First-principles data

HISS gives the N dopant at the O site of amorphous In-Ga-O with cation ratio In:Ga = 1:1 (for EF at the conduction band minimum and ½N2 and ½O2 reservoirs, at the oxygen site formerly bound to gallium at 1.84 and 1.84 Å and indium at 2.18 Å) (remark: a learned potential made the glass; not checked against measurements, and a related check on crystals missed; one site in one model) a defect formation energy E^f[X^q] for q = -1 of 3.97 eV. one-shot HSE06 on r²SCAN+rVV10 orbitals and geometries predicts that an unsupported 8-cation-layer (101) slab cleaved from ferroelectric o-ZrO2 (Pca21) (polar axis: c, adsorbed HF: 3 per face, cell area: 37 Å²) (remark: not checked against measurements; it may have no barrier to the lower form; sensitive to the arrangement of H; only metastable; the k-mesh can miss a band edge) has an electron affinity from the bulk CBM at the positive polar surface of 0.90 eV and an electron affinity of the P− face measured from the bulk EC of 3.12 eV.